Simulation summary

Calculations on YCu4Zn2 in I4/mmm (+2.25% biaxial strain in the (001) plane, other dimensions held) with GGA-PBEsol yield a lowest optical-branch frequency at the BZ center (negative for an imaginary mode) of 91.65 cm-1.
Calculations on AgCuHgSnS4 in I-4 (+1.5% biaxial strain in the (100) plane, other dimensions held) with r²SCAN yield a lowest optical-branch frequency at the BZ center (negative for an imaginary mode) of 34.94 cm-1.
Calculations on HfO4Sn in Cmmm, No. 65 with GGA-PBEsol yield a lowest optical-branch frequency at the BZ center (negative for an imaginary mode) of 116.2 cm-1, a lattice thermal conductivity at 300 K, averaged over x, y and z of 28.33 W/mK and a Tr(κ_L)/3 at 300 K with zero isotopic mass variance of 28.80 W/mK.
Calculations on Ga4InP3Sb2 in R3m, No. 160 ((0001) plane strained biaxially by -1.5%) with r²SCAN yield a lowest optical-branch frequency at the BZ center (negative for an imaginary mode) of 38.74 cm-1.
Calculations on Cs2AuCl in Fm-3m with PET-OMat-S (machine-learned potential) yield a lowest optical-branch frequency at the BZ center (negative for an imaginary mode) of 46.66 cm-1.
With PET-OMat-S (machine-learned potential), we obtain for ordered InAs0.25Sb0.75 in Pmm2, No. 25 ((001) plane strained biaxially by -1%) a lowest optical-branch frequency at the BZ center (negative for an imaginary mode) of 30.72 cm-1.
With PET-MAD-S 1.6+D3(BJ) (machine-learned potential), we obtain for Ba2NSbSr in P4/mmm, No. 123 (using the Ba2SrNBi cell parameters) a lowest optical-branch frequency at the BZ center (negative for an imaginary mode) of 34.43 cm-1.
With MACE-MPA-0 (machine-learned potential), we obtain for Mo8Ta in I4/mmm, No. 139 (under 1.5 GPa pressure) a lowest optical-branch frequency at the BZ center (negative for an imaginary mode) of 127.7 cm-1.
Calculations on AgTi2 in I4/mmm, No. 139 (uniaxial [100] strain of +1%) with GAM yield a lowest optical-branch frequency at the BZ center (negative for an imaginary mode) of 135.7 cm-1.
Calculations on ScAlWO6 in P312 with r²SCAN yield a lowest optical-branch frequency at the BZ center (negative for an imaginary mode) of 106.3 cm-1 and a lattice thermal conductivity in the c direction at 300 K of 6.833 W/mK.
Calculations on AlAsSe3 in C2/m with r2SCAN+D3(BJ) yield a lowest optical-branch frequency at the BZ center (negative for an imaginary mode) of 39.46 cm-1.
Calculations on zinc-blende BeSe in F-43m (+2.4% biaxial strain in the (111) plane) with GGA-PBEsol yield a lowest optical-branch frequency at the BZ center (negative for an imaginary mode) of 477.3 cm-1.
With r²SCAN, we obtain for CoSi2 (cobalt disilicide) in P4/mmm, No. 123 a lowest optical-branch frequency at the BZ center (negative for an imaginary mode) of 224.1 cm-1.
Calculations on ordered PtSe1.5Te0.5 in P3m1, No. 156 (under 0.5 GPa pressure) with rVV10 yield a lowest optical-branch frequency at the BZ center (negative for an imaginary mode) of 35.44 cm-1.
With r²SCAN, we obtain for Rb2CdF2I2 in I4/mmm a lowest optical-branch frequency at the BZ center (negative for an imaginary mode) of 38.88 cm-1, a direction-averaged optical dielectric constant of 3.103, an orientationally averaged refractive index in the long-wavelength limit of 1.762 and a signed birefringence (n_ε − n_ω) of 0.140.
Calculations on Mg2SiO4 (dimagnesium silicate) in I-42d, No. 122 with r²SCAN yield a lowest optical-branch frequency at the BZ center (negative for an imaginary mode) of 91.93 cm-1, a lattice thermal conductivity at 300 K, averaged over x, y and z of 11.16 W/mK, a lattice thermal conductivity perpendicular to the c axis at 300 K of 10.85 W/mK, a lattice thermal conductivity in the c direction at 300 K of 11.77 W/mK and a Tr(κ_L)/3 at 300 K with zero isotopic mass variance of 11.27 W/mK. In experiments on Mg2SiO4 (forsterite, Pnma), the thermal conductivity is 3 W/(m K) (ceramic, approximate typical value) and the thermal conductivity is 5.12 W/(m K) (average over directions).